- orthorhombic Pd₅Ag₂Cu₂Sn₃ (Imm2, orthorhombic): DFT (r2SCAN) volume 16 Å^3/atom
- monoclinic Cu₂ZnSnSe₂Te₂ (C2, monoclinic), uniaxial strain ∥ [001]: +0.75%: DFT (PBEsol) density of states within about 0.2 eV of the Fermi energy 0.082 states/eV per atom, energy relative to the unstrained structure 0.178 meV per atom, uniaxial stress σ (positive in tension) 0.305 GPa
- HfNbRuNi (P4mm): DFT (r2SCAN) (remark: doubtful) density of states within about 0.2 eV of the Fermi energy 0.920 states/eV per atom
- monoclinic AlMo (C2/m, monoclinic): PET-OMAD-S (machine-learned potential) ΔHf -0.1 eV/atom